Computed values

[r2SCAN] non-crystalline InGaZnO4, O atom (bonded to 1 In and 3 Zn; 4.00 Å from the defect) at an O vacancy holding one H (charge +1; as H on metal; the missing O was bonded to 1 Ga and 2 Zn; nearest metals Ga at 1.7 Å, Zn at 2.2 Å, Zn at 2.3 Å, Ga at 3.2 Å and Ga at 3.4 Å) (remark: not checked against measurements; a learned potential made the glass; without the cell's charged background, about 0.2 eV higher per unit of positive charge; with the core hole its sign may differ): initial-state ΔBE(O 1s) vs. the O mean in the defect-free film = 0.12 eV, initial-state chemical shift of the O 1s XPS binding energy from the same atom's defect-free value = 0.02 eV